NaLuGe (space group F-43m, cubic) by DFT-r2SCAN -> magnetic moment per atom 0.0 Bohr magnetons per atom
SrRuBH (space group P4/nmm) by DFT-r2SCAN -> magnetic moment per atom 0.0 Bohr magnetons per atom
K5Nb3O10 (space group R3m, rhombohedral) by DFT-r2SCAN -> magnetic moment per atom 0.0 Bohr magnetons per atom
Cs6W2MoO12 (space group C2/c, monoclinic) by DFT-r2SCAN -> magnetic moment per atom 0.0 Bohr magnetons per atom
CaThV2O8 (space group I-4m2, tetragonal) by DFT-r2SCAN -> magnetic moment per atom 0.0 Bohr magnetons per atom
BrCl3 (bromine trichloride) (space group P2_1, monoclinic) by HSE06+D3 -> magnetic moment per atom 0.0 Bohr magnetons per atom
KNa2Au3Bi2 (space group R-3m, rhombohedral) by r2SCAN+rVV10 -> magnetic moment per atom 0.0 Bohr magnetons per atom
Ac2Rh3Zn (space group R-3m, rhombohedral) by DFT-r2SCAN -> magnetic moment per atom 0.0 Bohr magnetons per atom
HgVO3 (space group C2/m, monoclinic) by r2SCAN+rVV10 -> magnetic moment per atom 0.0 Bohr magnetons per atom
Sr3Al2Si2 (space group Immm) by DFT-r2SCAN -> magnetic moment per atom 0.0 Bohr magnetons per atom
LiHgB3O6 (space group P2_1, monoclinic) by DFT-HSE06 -> magnetic moment per atom 0.0 Bohr magnetons per atom
Cs2NaSbF6 (space group Fm-3m) by r2SCAN+rVV10 -> magnetic moment per atom 0.0 Bohr magnetons per atom
Li2Cd2W2O9 (space group P-3c1) by DFT-r2SCAN -> magnetic moment per atom 0.0 Bohr magnetons per atom
Pt4Al4Si3 (space group P-43m, cubic) by DFT-r2SCAN -> magnetic moment per atom 0.0 Bohr magnetons per atom
phenacite (beryllium silicate) by DFT-r2SCAN -> magnetic moment per atom 0.0 Bohr magnetons per atom
Al2GeSiS2 (space group P21/m) by DFT-HSE06 -> magnetic moment per atom 0.0 Bohr magnetons per atom
Na5Sb2 (space group R-3m, rhombohedral) by DFT-r2SCAN -> magnetic moment per atom 0.1 Bohr magnetons per atom
1T-germanium disulfide by r2SCAN+D4 -> magnetic moment per atom 0.0 Bohr magnetons per atom
NaGaBrCl3 (space group Cm, monoclinic) by r2SCAN+rVV10 -> magnetic moment per atom 0.0 Bohr magnetons per atom
GaAsO4 (gallium arsenate) (space group P-43n, cubic) by DFT-HSE06 -> magnetic moment per atom 0.0 Bohr magnetons per atom
BaCuSbSe3 (space group Ama2, orthorhombic) by DFT-r2SCAN -> magnetic moment per atom 0.0 Bohr magnetons per atom
Ti3Nb (space group Cmcm, orthorhombic) by DFT-r2SCAN -> magnetic moment per atom 0.0 Bohr magnetons per atom
LuYCu2Sn2 (space group P3m1, trigonal) by DFT-r2SCAN -> magnetic moment per atom 0.0 Bohr magnetons per atom
Sr2H2(BH4)I (space group R3m, rhombohedral) by DFT-r2SCAN -> magnetic moment per atom 0.0 Bohr magnetons per atom